Task: estimate the DFT (r2SCAN) result for Sc4AuS2 (Cmcm).
Answer: incompressibility 97 GPa